DFT results

HSE06 run on C4H14F2N2O10P2U2 in P-1, (001) surface, ending in H (out of NHF) over NF (out of NHF) and H, from the bulk band edges finished: ionisation energy = 7.27 eV
r²SCAN run on orthorhombic Al5Ru6W in Cmmm, No. 65, (0 0 1) face, 3 Ru termination above WAl2 finished: work function Φ = 4.09 eV
r²SCAN run on SrB4O7 in Pmn21, neutral O vacancy, site 4b at 0.14 0.73 0.13, O-rich finished: ΔEf = 6.31 eV
r²SCAN with HSE06 band edges run on cubic GaLiK2F6 in Fm-3m, No. 225, point defect Mg_{Li}, in the growth environment that most promotes this defect finished: ΔEf(q = +1) with the Fermi energy at the VBM = -5.54 eV, ΔEf(q = -1) with the Fermi energy at the VBM = 9.80 eV
r²SCAN+rVV10 run on monoclinic ZrS3 in P21/m, No. 11, (0 0 1) face, 2 S termination above Zr finished: change in distance of the outermost S atoms from the slab midplane on relaxation = 0.01 Å
r²SCAN run on monoclinic Cr2Hf2C3 in C2/m, No. 12, (0 0 1) face, Cr termination above C finished: work function Φ = 3.91 eV
HSE06 run on rutile GeO2, As_{Ge}–v_{Ge} (remark: As_Ge–v_Ge can rearrange into a lower defect; v_Ge can rearrange into a lower defect) finished: complex binding energy (energy released on pairing) for As_{Ge}• + v_{Ge}′′′ → (As_{Ge}-v_{Ge})′′ = 1.62 eV
r²SCAN with HSE06 band edges run on In2SnO5 in Cmcm, Tm on In's site, in the growth that favours it most finished: ΔEf(q = 0) with the Fermi energy at the VBM = 0.18 eV
r²SCAN run on Ruddlesden–Popper Ti3La2Li2O10, (1 0 1) face, half a plane of O termination above La, from the bulk band edges finished: conduction band minimum below the vacuum level = 3.10 eV
r²SCAN+rVV10 with HSE06 band edges run on rhombohedral GeSb2Te4 in R3m, No. 160, point defect v_{Sb}, under growth conditions most conducive to the defect, on the 3a site at (0, 0, 0.57) (remark: Its formation energy is below zero at every Fermi level, so either the crystal takes up this defect in bulk, or a competing phase that would limit it isn't listed) finished: ΔEf(q = 0) with the Fermi energy at the VBM = -0.35 eV, ΔEf(q = -1) with the Fermi energy at the VBM = -0.35 eV, ΔEf(q = -2) with the Fermi energy at the VBM = -0.35 eV, ΔEf(q = -3) with the Fermi energy at the VBM = -0.34 eV
r²SCAN+U run on LuV0.5Rh0.5O3 in Pnma, No. 62, statistically disordered mixed crystal finished: mean magnitude of ms(Rh) inside atomic spheres = 0.05 μB, mean magnitude of ms(V) inside atomic spheres = 1.48 μB
r²SCAN run on monoclinic Fe2Sr2LiN3 in C2/c, No. 15, (0 1 0) face, 2 Sr termination above N finished: m_loc of the uppermost Fe sites = 2.46 μB
HSE06 run on baddeleyite-type HfO2, Al_{Hf}–v_{O} (remark: at or just beyond a band edge in HSE06) finished: (2-/3-) CTL above the VBM = 5.79 eV, (2-/3-) CTL below the CBM = -0.10 eV
r²SCAN+rVV10 run on monoclinic TaInOBr2Cl2 in C2, No. 5 finished: nearest-neighbour Ta–O distance = 1.85 Å, nearest-neighbour Ta–Cl distance = 2.38 Å, nearest-neighbour Ta–Br distance = 2.55 Å, nearest-neighbour In–Cl distance = 3.21 Å
HSE06 run on beta-PbO in Pbcm, No. 57, point defect Li_{Pb} (remark: further charges may be stable) finished: (+/0) CTL above the VBM = 0.19 eV, (+/0) CTL below the CBM = 2.76 eV, (0/-) CTL above the VBM = 0.36 eV, (0/-) CTL below the CBM = 2.60 eV
r²SCAN run on hexagonal GaAgSr in P-6m2, No. 187, (0001) face, half a plane of Sr termination above AgGa finished: work function Φ = 2.21 eV